First-principles data

Calculations on RuRhNiAg (Cmm2) with HSE yield a formation energy per atom of 0.5 eV per atom.
In experiments on TiAl3 (I4/mmm), the formation enthalpy is -142.26 kJ/mol (298 K). With GGA-PBEsol, we obtain for D022 TiAl<sub>3</sub> a formation energy per atom of -0.4 eV per atom.
With MACE-MPA-0 (machine-learned potential), we obtain for Ni<sub>5</sub>Mn<sub>2</sub>Sb (I4/mmm) a formation energy per atom of -0.1 eV per atom.
With optB88-vdW, we obtain for Na<sub>2</sub>ScCoO<sub>4</sub> (P2/m) (remark: doubtful: it includes the strain energy of another functional's geometry) a formation energy per atom of -2.4 eV per atom.
Calculations on Sr<sub>2</sub>TiPt<sub>4</sub>Ga<sub>3</sub> (P-4m2) with mBEEF (remark: doubtful: it includes the strain energy of another functional's geometry) yield a formation energy per atom of -0.9 eV per atom.
Calculations on SnC<sub>2</sub>N<sub>4</sub> (Pn-3m) with GGA-PBEsol yield a formation energy per atom of 0.4 eV per atom.
With r²SCAN+rVV10, we obtain for GaIn3P2Sb2 (Pm) a formation energy per atom of -0.2 eV per atom.
With HSE, we obtain for Y3PBi2 (P-3m1) (remark: doubtful: it includes the strain energy of another functional's geometry) a formation energy per atom of -1.3 eV per atom.
Calculations on NaLi<sub>2</sub>CrF<sub>6</sub> (R-3) with HSE (remark: doubtful: it includes the strain energy of another functional's geometry) yield a formation energy per atom of -3.1 eV per atom.
Calculations on NbWSi<sub>2</sub>C<sub>4</sub> (P3m1) with PET-OMAD-S (machine-learned potential) yield a formation energy per atom of 0.1 eV per atom.
With MACE-MPA-0 (machine-learned potential), we obtain for V3MoC4 (Imma) a formation energy per atom of -0.3 eV per atom.
Calculations on Ti<sub>6</sub>InSn (Pm-3) with SevenNet-l3i5 (machine-learned potential) yield a formation energy per atom of -0.3 eV per atom.
With PET-OMat-S (machine-learned potential), we obtain for Mn<sub>5</sub>Co<sub>2</sub>Ni<sub>5</sub> (C2/m) a formation energy per atom of 0.0 eV per atom.
Calculations on BaAgPO4 (P-421m) with GGA-PBEsol yield a formation energy per atom of -2.1 eV per atom.
Calculations on double perovskite Sr<sub>2</sub>AlTaO<sub>6</sub> (Fm-3m) with WC yield a formation energy per atom of -3.2 eV per atom.
With GGA-PBEsol, we obtain for SrPdSe (I4<sub>1</sub>md) a formation energy per atom of -1.2 eV per atom.